Simulation summary

BaCu2(AsO4)2 (P-1) | r2SCAN | elastic constant (C11) 109 GPa | elastic constant (C12) 30.1 GPa | elastic constant (C13) 22.7 GPa | elastic constant (C22) 62.8 GPa | elastic constant (C23) 44.7 GPa | elastic constant (C33) 154 GPa
RbBiGeS4 (P21/c) | r2SCAN+rVV10 | elastic constant (C11) 60.7 GPa | elastic constant (C12) 7.8 GPa | elastic constant (C13) 11.3 GPa | elastic constant (C22) 51.7 GPa | elastic constant (C23) 6.6 GPa | elastic constant (C33) 40.7 GPa
Mn₃AlTe₆ (Pm) | r2SCAN+rVV10 | elastic constant (C11) 54.0 GPa | elastic constant (C12) 19.4 GPa | elastic constant (C13) 16.0 GPa | elastic constant (C22) 67.2 GPa | elastic constant (C23) 19.5 GPa | elastic constant (C33) 49.2 GPa
TaWO₄ (Cmmm) | r2SCAN+U | elastic constant (C11) 509 GPa | elastic constant (C12) 24.0 GPa | elastic constant (C13) 235 GPa | elastic constant (C22) 437 GPa | elastic constant (C23) 129 GPa | elastic constant (C33) 428 GPa
Y8Si3Te3S (R-3m) | r2SCAN+rVV10 | elastic constant (C11) 122 GPa | elastic constant (C12) 32.7 GPa | elastic constant (C13) 44.5 GPa | elastic constant (C33) 99.6 GPa | elastic constant (C44) 54.9 GPa | elastic constant (C14) -19.2 GPa
Gd₃MnGaS₇ (P6₃) | r2SCAN | elastic constant (C11) 111 GPa | elastic constant (C12) 33.9 GPa | elastic constant (C13) 44.5 GPa | elastic constant (C33) 92.9 GPa | elastic constant (C44) 41.1 GPa
Ba₇Ta₃O₁₅ (P1) | r2SCAN | elastic constant (C45) 0.6 GPa | elastic constant (C46) 0.9 GPa | elastic constant (C56) -0.5 GPa
C₁₄H₁₄N₄O₄Zn (Cc) | r2SCAN+rVV10 | elastic constant (C11) 22.7 GPa | elastic constant (C12) 11.1 GPa | elastic constant (C13) 18.6 GPa | elastic constant (C22) 13.8 GPa | elastic constant (C23) 13.8 GPa | elastic constant (C33) 34.9 GPa